Au4BaLa in P6/mmm by HISS -> calculated band gap 0.00 eV
Ba4InMg(110) in P4/mmm, slab thickness = 9.0 Å by PBEsol -> workfunction 2.64 eV